cubic yttrium(III) oxide (Ia-3), complex of F replacing O and F replacing O, charge -1, spin 1/2, about C1 symmetry, nucleus: O with 4 Y at 2.22 to 2.29 Å, 4.06 Å from the atom with the most spin / HSE06 hybrid DFT / l = 1 component of the spin population in the atom's PAW sphere: 0.012 electrons
diamond (carbon), substitutional Pd impurity, charge -1, spin 3/2, about Td symmetry, nucleus: C with 4 C at 1.54 to 1.56 Å, 2.96 Å from the atom with the most spin, mean of 12 alike / r2SCAN on HSE06 geometries / spin-up minus spin-down electron count in the atom's Voronoi cell: 0.019 electrons
clean 4H-SiC (11-20), C atom (in C2H5O; bonded to 3 H and C) of reacted EtOH (split into C2H5O (on Si) and H (on C)), surface coverage 0.93 nm⁻² / HSE06 ΔSCF on r2SCAN+rVV10 geometries (remark: other products may be lower) / binding energy Eb of the carbon 1s level with respect to the vacuum level of the surface without adsorbates (calibrated to one measured line): 289.84 eV / C 1s relative binding energy (substrate line set to zero): 1.95 eV
wurtzite AlN (P63mc), B on Al's site next to Mg on Al's site, charge 0, spin 1/2, about Cs symmetry, nucleus: N with 4 Al at 1.88 to 1.89 Å, 2.9 Å from the atom with the most spin, mean of 2 alike / HSE06 hybrid DFT / isotropic part of the nitrogen-14 hyperfine tensor: 3.67 MHz / nitrogen-14 anisotropic hyperfine parameter (A∥ − a)/2: 2.24 MHz / ¹⁴N quadrupole coupling constant e²qQ/h: -0.15 MHz / ηQ: 0.86 / spin-up minus spin-down electron count in the atom's Voronoi cell: 0.038 electrons / spin-up minus spin-down s occupation in the atom's PAW sphere: 0.002 electrons
amorphous Ga2O3, O atom (neighbours Ga at 1.76 Å (which has 4 O), Ga at 1.90 Å (4 O), Ga at 2.05 Å (6 O); 3.6 Å from the defect) at an O vacancy with one H 2.3 Å away (charge -1; as H on metal; the missing O was bonded to 3 Ga; the metals nearest to the vacant site are Ga at 1.0 Å, Ga at 1.7 Å, Ga at 3.0 Å, Ga at 3.5 Å and Ga at 3.6 Å) / LAK ΔSCF on r2SCAN geometries (remark: not checked against measurements; a learned potential made the glass; metals trap two of the electrons; includes a lasting rearrangement of the glass; without the cell's charged background, about 0.2 eV higher per unit of positive charge) / O 1s XPS binding energy shift vs. the mean over O atoms in the defect-free film: -0.72 eV
hydroxylated alpha-phase Al₂O₃ (0001) with 15.3 × 10¹⁴ bridging OH groups per cm², N atom (in a molecule with no bond to the surface; bonded to 2 C and Zr; accepting an H bond from O; one of 3 alike) of intact adsorbed ZrCp(NMe2)3, surface coverage 0.73 nm⁻² / HSE06 ΔSCF on r2SCAN+rVV10 geometries (remark: not checked against measurements) / N 1s BE shift relative to the average over 3 N atoms with 2 C and one Zr neighbor in free ZrCp(NMe2)3 molecules: -0.98 eV
Al2O3 on Al0.25Ga0.75N(0001), Al atom (bonded to 1 H at 1.78 Å, 3 O at 1.83 to 2.17 Å and 1 N at 1.91 Å; 1.9 Å from the defect's centre; 1.1 Å into the amorphous Al2O3 from the interface at the N face (000-1) of Al0.25Ga0.75N) at an O vacancy (charge 0; 1.7 Å into the amorphous Al2O3 from the interface at the N face (000-1) of Al0.25Ga0.75N) in a stack / HSE06 hybrid DFT (remark: one small model of the interface; the glass has partly ordered; atoms move off their sites; a bond of the stack has broken) / ground-state intrinsic atomic orbital (IAO) charge on the aluminum atom: 1.16 e
the reaction CHCF2* → CCF2* + H* on Rh(100) / harmonic transition-state theory on optB88-vdW//rev-vdW-DF2 (remark: the same calculation in rev-vdW-DF2 missed its lab check on barriers) / base-10 logarithm of the forward reaction rate constant in s⁻¹ at 200 °C: 9.3 / base-10 logarithm of the forward reaction rate constant in s⁻¹ at 300 °C: 10.1 / base-10 logarithm of the forward reaction rate constant in s⁻¹ at 400 °C: 10.6 / log10 of the reverse rate coefficient in s⁻¹ per surface site at 300 °C, for unit coverages of the reacting species: 5.7
Si–Si bond rupture in aqueous medium with HF₂⁻ as the etching species (silicon represented by the cluster Si(SiH₃)F₂–SiH₃), no further explicit waters, etchant at 1 mol/L, associative path / r2SCAN-D4/SMD//B3LYP-D4 (remark: this method missed its lab check; with so few waters the separated reactants lie too high, so the etchant seems too reactive) / ΔGRC relative to isolated reactants (T = 25 °C): 17.8 kJ mol⁻¹ / Gibbs energy of the addition intermediate at 25 °C measured from the isolated reactants: -15.1 kJ mol⁻¹ / free-energy change at 25 °C on going from the separated reactants to the second transition state (in which Si–Si breaks and H is transferred): 39.2 kJ mol⁻¹ / Gibbs free energy of the product complex relative to the separated reactants at 25 °C: -154.0 kJ mol⁻¹
SiGe (F-43m) with Mn on 3.12% of the Ge sites (7.3×10²⁰ cm⁻³), ordered alloy, periodic array of neutral dopants, at the undoped r2SCAN lattice, no spin-orbit coupling / HSE06 on r2SCAN geometries (remark: not checked against measurements) / conduction band velocity normalized to the undoped band's at the level one electron per dopant would reach (corrected for the dopant array's band folding): 0.98 / spectral weight retained by the unfolded CB at the energy that one electron per dopant would fill it to: 89 % / projection of the conduction band onto Mn atoms at the Fermi energy for one electron per dopant atom: 7.4 % / site-projected conduction-band weight (replaced atom, before doping, at the level reached with one electron per dopant): 1.7 %
gas-phase ligand-exchange reaction SiHCl₃ + Ga(CH₃)₃ → SiCl₃CH₃ + GaH(CH₃)₂ / ωB97M-V//ωB97X-D3(BJ) / Eckart tunnelling correction κ for the highest-energy TS at 100 °C: 1 / Eckart tunnelling correction κ for the highest-energy TS at 200 °C: 1 / Eckart tunnelling correction κ for the highest-energy TS at 300 °C: 1 / Eckart tunnelling correction κ for the highest-energy TS at 400 °C: 1
Si0.5Ge0.5(100)-(2×1), with one Cl on each dimer atom, surface Ge atom (bonded to 3 Si, and to C of the adsorbate; 1.9 Å below the adsorbate-free surface's top heavy atom) beside reacted GaEt3 (split into C4H10ClGa (with Cl from the slab, on Cl) and C2H5 (on Ge)), coverage 0.82 per nm² / r2SCAN on r2SCAN+rVV10 geometries (remark: one random arrangement of the alloy; other products may be lower) / ground-state q_Bader(Ge): 0.23 e / Ge Bader charge (core-hole state, incl. hole charge): -0.43 e
acid hydrolysis of the Si–N bond in the silicon nitride cluster model Si(NH₂)₂(OH)-NHSiH₃ by H₃O⁺ in aqueous solution, 2 additional explicit H₂O, etchant at 1 mol L⁻¹, associative reaction path / DLPNO-CCSD(T)/CBS//B3LYP-D4 plus ωB97M-V/SMD solvation (remark: this method missed its lab check; probably overstates the barrier, as another protonated group would leave first; ωB97M-V's Si-N barriers are far below those from measured etch rates) / Δ‡G at 25 °C (greatest increase from the reactants or any preceding local minimum): 69.2 kJ mol⁻¹ / log10 of the per-bond transition state theory rate in s⁻¹ at 25 °C in 1 M etchant: 0.7
Y-substituted wurtzite AlN (33.3% cation-site substitution), Al₃₂Y₁₆N₄₈ SQS (one configuration), (0001) film strained biaxially by +2%, homogeneous +P to -P or reverse switching through the layered hexagonal structure / DFT-LDA / ferroelectric polarization Ps along c, half of the total reversal 2P_s: 92.9 μC cm⁻²
near-interfacial V_O defect with one H atom added, a-Al₂O₃ on a-SiO₂, 2.6 Å into the a-Al₂O₃ from interface 1 / r2SCAN meta-GGA (remark: one site in one model; includes a wider rearrangement of the stack; not checked against measurements) / energy required to remove the H atom to a free neutral atom at fixed defect charge 0: 2.67 eV
Be-alloyed rock-salt CaO containing 8 Be in place of Ca per 16 formula units, space group P1, single quasi-random configuration, relaxed stress-free cell, referred to pseudocubic axes a ≤ b ≤ c / GGA-PBEsol (remark: the same calculation in PBEsol on the r2SCAN+rVV10 structure missed its lab check; the rock-salt cell is probably only metastable; the rock-salt cell is partly reconstructed) / aa component of the electronic dielectric tensor: 3.27 / ε^∞_bb: 3.30 / ε∞ (E ∥ c): 3.31